DFT (r2SCAN) gives cubic YCu4Cd (space group F-43m, #216) a crystallographic density Dx of 8.26 g/cm3, a cohesive energy of 3.71 eV per atom and an electronic DOS g(EF) of 0.424 per eV per atom.
DFT (r2SCAN) gives hexagonal Mn2Ni3Ge3 (space group P6_3/mcm, #193) a crystallographic density Dx of 7.50 g/cm3, a cohesive energy of 4.20 eV per atom and an electronic DOS g(EF) of 0.35 per eV per atom.
DFT (r2SCAN) predicts that BaIr4Ge4 (space group I4/m) has a crystallographic density Dx of 11.55 g/cm3, a formation energy with respect to competing phases of 111 meV per atom, a cohesive energy of 5.54 eV per atom and an electronic DOS g(EF) of 0.42 per eV per atom.
Measurements on MoO3 (molybdite, orthorhombic, Pnma) find a density of 4.692 g/cm³ (294 K). Measurements on MoO3 (rhombic, Pnma) find a cohesive energy of 5.5367 eV per atom (0 K). r2SCAN+rVV10 predicts that orthorhombic molybdenum(VI) oxide (space group Cmcm, #63) has a crystallographic density Dx of 4.23 g/cm3, a formation energy with respect to competing phases of 127 meV per atom and a cohesive energy of 5.60 eV per atom.
DFT (r2SCAN) gives cubic ScMnCo4 (space group F-43m, #216) a crystallographic density Dx of 7.15 g/cm3, a cohesive energy of 4.60 eV per atom and an electronic DOS g(EF) of 1.04 per eV per atom.
Experimentally, VOBr (Pmmn) has a density of 4.53 g/cm³ (X-ray density). r2SCAN+U predicts that orthorhombic vanadium(III) oxybromide (space group Pmmn, #59) has a crystallographic density Dx of 4.32 g/cm3 and a formation energy with respect to competing phases of -10 meV per atom.
r2SCAN+U predicts that tetragonal K3TiCl2F4 (space group I-4m2, #119) has a crystallographic density Dx of 2.31 g/cm3 and a formation energy with respect to competing phases of 70 meV per atom.
r2SCAN+rVV10 predicts that monoclinic LiAgCdO2 (space group C2/m, #12) has a crystallographic density Dx of 6.77 g/cm3, a formation energy with respect to competing phases of 72 meV per atom and a cohesive energy of 3.50 eV per atom.
DFT (r2SCAN) predicts that tetragonal barium diuranate (space group I4_1/amd, #141) has a crystallographic density Dx of 7.84 g/cm3, a formation energy with respect to competing phases of -21 meV per atom and a cohesive energy of 6.66 eV per atom.
Experimentally, CsICl2 (R-3m) has a density of 3.86 g/cm³. DFT (r2SCAN) gives CsICl2 (space group R-3m) a crystallographic density Dx of 3.79 g/cm3, a formation energy with respect to competing phases of -41 meV per atom and a cohesive energy of 2.45 eV per atom.
Measurements on CoTiO3 (R-3) find a density of 5 g/cm³ (rhombohedral, 298 K). r2SCAN+U+rVV10 gives CoTiO3 (space group R-3) a crystallographic density Dx of 5.01 g/cm3 and a formation energy with respect to competing phases of -11 meV per atom.
r2SCAN+U predicts that tetragonal MnFe2Sb3O12 (space group I4_1md, #109) has a crystallographic density Dx of 6.06 g/cm3 and a formation energy with respect to competing phases of 11 meV per atom.
DFT (r2SCAN) predicts that trigonal lithium aluminum telluride (space group P3m1, #156) has a crystallographic density Dx of 3.95 g/cm3, a formation energy with respect to competing phases of 148 meV per atom and a cohesive energy of 3.14 eV per atom.
DFT (r2SCAN) predicts that NaIrO3 (space group Cmcm) has a crystallographic density Dx of 7.84 g/cm3, a formation energy with respect to competing phases of -11 meV per atom and a cohesive energy of 4.53 eV per atom.
DFT (r2SCAN) predicts that BaSr2RhO5 (space group Immm) has a crystallographic density Dx of 6.06 g/cm3, a formation energy with respect to competing phases of -1 meV per atom and a cohesive energy of 5.19 eV per atom.
DFT (r2SCAN) gives rhombohedral lanthanum titanium trioxide (space group R-3c, #167) a crystallographic density Dx of 6.31 g/cm3, a formation energy with respect to competing phases of 11 meV per atom, a cohesive energy of 6.94 eV per atom and an electronic DOS g(EF) of 0.36 per eV per atom.
DFT (r2SCAN) predicts that rhombohedral NiRhO3 (space group R-3, #148) has a crystallographic density Dx of 7.04 g/cm3, a formation energy with respect to competing phases of 34 meV per atom, a cohesive energy of 4.73 eV per atom and an electronic DOS g(EF) of 0.42 per eV per atom.
DFT (r2SCAN) gives tetragonal Sm2Au9In3 (space group P-4m2, #115) a crystallographic density Dx of 14.16 g/cm3 and an electronic DOS g(EF) of 0.364 per eV per atom.
r2SCAN+rVV10 gives hexagonal yttrium monoiodide (space group P-6m2, #187) a crystallographic density Dx of 6.21 g/cm3, a cohesive energy of 3.89 eV per atom and an electronic DOS g(EF) of 0.106 per eV per atom.
r2SCAN+rVV10 gives monoclinic Na2Ti5O8N2 (space group Cm, #8) a crystallographic density Dx of 3.57 g/cm3, a formation energy with respect to competing phases of 59 meV per atom and a cohesive energy of 6.25 eV per atom.
BEEF-vdW predicts that monoclinic Na2Co2SnSe5 (space group C2, #5) has a crystallographic density Dx of 4.07 g/cm3.
DFT (r2SCAN) gives Y7As3 (space group P63mc) a crystallographic density Dx of 5.27 g/cm3, a formation energy with respect to competing phases of 66 meV per atom, a cohesive energy of 4.77 eV per atom and an electronic DOS g(EF) of 0.61 per eV per atom.
DFT (r2SCAN) predicts that tetragonal K5AuO2I2 (space group I4/mmm, #139) has a crystallographic density Dx of 4.07 g/cm3, a formation energy with respect to competing phases of 64 meV per atom and a cohesive energy of 2.93 eV per atom.
r2SCAN+U predicts that tetragonal Mg2MnO3 (space group I4/mmm, #139) has a crystallographic density Dx of 4.22 g/cm3 and a formation energy with respect to competing phases of 30 meV per atom.
r2SCAN+U gives rhombohedral KLi2MnF6 (space group R-3, #148) a crystallographic density Dx of 3.10 g/cm3 and a formation energy with respect to competing phases of 72 meV per atom.
DFT (r2SCAN) predicts that orthorhombic Nd2CrN3 (space group Immm, #71) has a crystallographic density Dx of 7.33 g/cm3, a formation energy with respect to competing phases of 67 meV per atom and an electronic DOS g(EF) of 0.21 per eV per atom.
DFT (r2SCAN) gives orthorhombic ScTiSiP (space group Cmcm, #63) a crystallographic density Dx of 3.74 g/cm3, a formation energy with respect to competing phases of 57 meV per atom, a cohesive energy of 5.38 eV per atom and an electronic DOS g(EF) of 0.34 per eV per atom.
Measurements on MgSiN2 (Pna21) find a density of 3.12 g/cm³ (X-ray density, X-ray powder diffraction). DFT (r2SCAN) gives chalcopyrite magnesium silicon nitride a crystallographic density Dx of 3.16 g/cm3, a formation energy with respect to competing phases of 33 meV per atom and a cohesive energy of 5.33 eV per atom.
DFT-PBE predicts that monoclinic ZnNi3O4 (space group C2/m, #12) has a crystallographic density Dx of 6.70 g/cm3, a formation energy with respect to competing phases of 213 meV per atom and a cohesive energy of 4.25 eV per atom.
DFT (r2SCAN) predicts that cubic Sm12Sc14Pt7 (space group Fm-3, #202) has a crystallographic density Dx of 7.70 g/cm3 and an electronic DOS g(EF) of 0.80 per eV per atom.
DFT (r2SCAN) predicts that monoclinic NiZr4S8 (space group C2/m, #12) has a crystallographic density Dx of 4.07 g/cm3, a formation energy with respect to competing phases of 12 meV per atom and a cohesive energy of 5.59 eV per atom.
r2SCAN+rVV10 predicts that KSb2Cl7 (space group Ima2) has a crystallographic density Dx of 2.83 g/cm3 and a cohesive energy of 2.89 eV per atom.